Simulation summary

According to rev-vdW-DF2, a bilayer of GaSe-type Ga2SSe (Se-Ga-Ga-S from the bottom) on SnS2 in AbC AccA stacking (stacking listed bottom to top, anions in uppercase, layers strained to a common in-plane lattice constant) (remark: not checked against measurements) has an electrostatic potential step Δφ across the slab (vacuum above minus below) of -110.8 mV, a rigid-layer shear mode frequency of 17.4 1/cm and an interlayer breathing mode frequency in the rigid-layer approximation of 30.4 1/cm.
According to HSE06-D3(BJ) on r²SCAN+rVV10 geometries, an antiparallel, AbC CbA-stacked bilayer with MgBr2 over SnSe2 (stacking listed bottom to top, anions in uppercase, layers strained to a common in-plane lattice constant) (remark: not checked against measurements) has an electrostatic potential step Δφ across the slab (vacuum above minus below) of 41.4 mV.
At the optB86b-vdW level, a bilayer of H-WSeTe (Se-W-Te from the bottom) in AbA BcB stacking (sites lettered from the bottom, anions in capitals) (remark: not checked against measurements) shows an electrostatic potential step Δφ across the slab (vacuum above minus below) of 1203.3 mV, a rigid-layer shear mode frequency of 15.0 1/cm and an interlayer breathing mode frequency in the rigid-layer approximation of 23.8 1/cm.
At the HSE06-D3(BJ) on r²SCAN+rVV10 geometries level, the MoSSe/BP bilayer (MoSSe as Se-Mo-S from the bottom, BP uppermost) in AbA Ac stacking (stacking listed bottom to top, anions in uppercase, layers strained to a common in-plane lattice constant) (remark: not checked against measurements) shows an electrostatic potential step Δφ across the slab (vacuum above minus below) of -680.6 mV.
At the optB86b-vdW level, a bilayer of GaSe-type GaInS2 (S-Ga-In-S from the bottom) on PtSe2 midway between AbC AbbA and AbC BccB stacking (stacking listed bottom to top, anions in uppercase, layers strained to a common in-plane lattice constant) (remark: not checked against measurements) shows an electrostatic potential step Δφ across the slab (vacuum above minus below) of -280.7 mV.
According to optB86b-vdW, a parallel bilayer of GaSe-type AlSe on PtSe2 in AbC CaaC stacking (stacking listed bottom to top, anions in uppercase, layers strained to a common in-plane lattice constant) (remark: not checked against measurements) has an electrostatic potential step Δφ across the slab (vacuum above minus below) of 114.8 mV.
At the optB86b-vdW level, an antiparallel bilayer of CdI2-type ZnBr2 on GaSe midway between AbbA BaC and AbbA CbA stacking (sites lettered from the bottom, anions in capitals, strained to a common lattice) (remark: not checked against measurements) shows an electrostatic potential step Δφ across the slab (vacuum above minus below) of 67.2 mV.
According to HSE06-D3(BJ) on r²SCAN+rVV10 geometries, monolayer MgCl2 on monolayer PtSe2 (parallel, AbC AbC stacking) (stacking listed bottom to top, anions in uppercase, layers strained to a common in-plane lattice constant) (remark: not checked against measurements) has an electrostatic potential step Δφ across the slab (vacuum above minus below) of 165.8 mV.